Calculated properties

Q: What does HSE06 hybrid DFT give for N on O's site next to a vacancy of O in MgO [Fm-3m] (charge 0, spin 1/2, about C2v symmetry, nucleus: O with 6 Mg at 2.09 to 2.13 Å, 2.09 Å from the atom with the most spin, mean of 4 alike)?
A: The isotropic part of the ¹⁷O hyperfine tensor is -16.2 MHz, the uniaxial hyperfine constant b of the oxygen-17 nucleus (A∥ = a + 2b) is -3.03 MHz, the e²qQ/h for ¹⁷O is -0.54 MHz, the quadrupolar asymmetry parameter η$_Q$ is 0.87, the atomic spin population (Voronoi partitioning) is 0.020 electrons and the net s-electron spin within the atom's projector augmented-wave sphere is 0.002 electrons.

Q: What does PBEsol on HSE06 geometries give for the $\mathrm{Lu_{Hf}}$–$\mathrm{Zr_{Hf}}$ pair in baddeleyite-type hafnia (charge 0, spin 1/2, about C1 symmetry, nucleus: O with 2 Hf at 2.11 to 2.21 Å and 1 Lu at 2.25 Å, with the most spin)?
A: The isotropic part of the ¹⁷O hyperfine tensor is -16.8 MHz, the uniaxial hyperfine constant b of the oxygen-17 nucleus (A∥ = a + 2b) is -67.2 MHz, the e²qQ/h for ¹⁷O is -7.25 MHz and the atomic spin population (Voronoi partitioning) is 0.458 electrons.

Q: What does DD-PBE0 on HSE06 geometries give for the $\mathrm{Ti_{In}}$–$\mathrm{O_{i}}$ pair in bixbyite indium(III) oxide [Ia-3, cubic] (charge +2, spin 1/2, on the In site with 6 O at a mean 2.19 Å, about C1 symmetry, nucleus: O with 1 Ti at 1.92 Å and 3 In at 2.23 to 2.36 Å, 2.46 Å from the atom with the most spin)?
A: The isotropic part of the ¹⁷O hyperfine tensor is 0.07 MHz, the uniaxial hyperfine constant b of the oxygen-17 nucleus (A∥ = a + 2b) is -5.55 MHz, the e²qQ/h for ¹⁷O is 1.98 MHz and the atomic spin population (Voronoi partitioning) is 0.031 electrons.

Task: estimate the HSE06 hybrid DFT result for the $\mathrm{C_{O}}$–$\mathrm{Sc_{Zr}}$ pair in monoclinic zirconium dioxide (charge +1, spin 1, on the O site with 3 Zr at a mean 2.09 Å, about C1 symmetry, nucleus: O with 3 Zr at 2.04 to 2.13 Å, 2.74 Å from the atom with the most spin).
Answer: isotropic part of the ¹⁷O hyperfine tensor -8.23 MHz, uniaxial hyperfine constant b of the oxygen-17 nucleus (A∥ = a + 2b) -3.35 MHz, e²qQ/h for ¹⁷O -0.69 MHz, quadrupolar asymmetry parameter η$_Q$ 0.69, atomic spin population (Voronoi partitioning) 0.045 electrons and net s-electron spin within the atom's projector augmented-wave sphere 0.002 electrons